compound, case, functional, remark, result
Ag at the Σ11 (113)[1-10] symmetric tilt grain boundary in fcc Cu, one solute atom per 0.85 nm², RPBE, only its sign in r2SCAN was checked against measurements, Rice-Wang change in the work of separation per solute atom (negative if embrittling) (solute at its most stable site on either fracture surface) -0.46 eV
gas-phase reaction CH3CH2CH2N(CH3)CH3 → CH3CH2CH2 + N(CH3)2, -, CCSD(T)//PBE0-D3(BJ), not checked against measurements, reaction enthalpy at 298 K 328.6 kJ/mol
amorphous WO3 with 4.1 OH per nm² (a model of tungsten's native oxide), "reaction [C2H3O2]* + Ru(tmm)(CO)3 → [C2H3O2]Ru(tmm)(CO)2* + CO (Ru(tmm)(CO)3 = tricarbonyl(trimethylenemethane)ruthenium) at a full inhibitor layer of acetic acid (bound by AcOH + OH* → C2H3O2* + H2O; 3.4 per nm²), 1.46 nm² cell, gas at 10 Pa", transition-state theory on r²SCAN+rVV10, not checked against measurements; an unconfirmed saddle; one patch of a glass that a learned potential made; with estimated vibrations, "log10 of the net rate per site in s⁻¹, ignoring competing reactions (150 °C) -16.3; log10 of the net rate per site in s⁻¹, ignoring competing reactions (250 °C) -13.3; log10 of the net rate per site in s⁻¹, ignoring competing reactions (350 °C) -11.3"
gaseous CHClBrI, name: bromochloroiodomethane, ωB97M-V//ωB97X-D3(BJ), -, I 5p share of the extra electron's orbital in the fragmented anion 98 %; root-mean-square radius of the extra electron's orbital in the fragmented anion 1.6 Å
fluorinated (111)-oriented bixbyite Y2O3 surface with 3.1 × 10¹⁴ bridging F atoms/cm², "etch step *YF2 + HCl(g) → *YF2-Cl + H (on 1 O) (HCl splitting its H-Cl bond), 1.94 nm² cell", HSE06-D3(BJ)//r²SCAN+rVV10, -, "calculated gap of the thin slab with its surface states (before the step) 5.15 eV; highest occupied level of the slab (before the step, relative to vacuum) -6.79 eV; lowest unoccupied level of the slab (before the step, relative to vacuum) -1.63 eV; calculated gap of the thin slab with its surface states (with the products adsorbed) 5.17 eV"
amorphous La2O3 film on amorphous HfO2, O atom (bonded to 3 Hf at 2.17 to 2.24 Å and 1 La at 2.50 Å; 0.8 Å into the amorphous HfO2 from the interface) in a stack, PBEsol ΔSCF on HSE06 geometries, atoms' shifts narrowly missed their lab check; one small model of the interface; includes this model's interface dipole, core-level O 1s binding-energy shift (relative to the mean line inside the amorphous La2O3) 1.20 eV; initial-state part of the O 1s shift (relative to the mean line inside the amorphous La2O3) 0.95 eV; final-state (screening) part of the O 1s shift (relative to the mean line inside the amorphous La2O3) 0.25 eV
CNH2* → NH2* + C* on Al-terminated Al3Ti(110), -, r²SCAN+rVV10//rev-vdW-DF2, the same calculation in rev-vdW-DF2 missed its lab check, activation barrier from the adsorbed reactant 0.99 eV
a-InGaZnO (In:Ga:Zn = 3:1:2), "O atom (bonded to 2 In, 1 Ga and 1 Zn; to 1 In, 1 Ga and 2 Zn without the defect; 2.93 Å from the defect) at an O vacancy (charge 0; the missing O was bonded to 2 In and 1 Ga; nearest metals In at 1.5 Å, In at 1.6 Å, Ga at 2.9 Å, Ga at 3.1 Å and In at 3.4 Å)", r²SCAN, not checked against measurements; a learned potential made the glass; it may ionize in a larger cell; includes a lasting rearrangement of the glass; with the core hole its sign may differ, initial-state O 1s binding-energy shift (relative to its element's mean in the defect-free film) 0.08 eV; initial-state O 1s binding-energy shift (relative to the same atom without the defect) -0.23 eV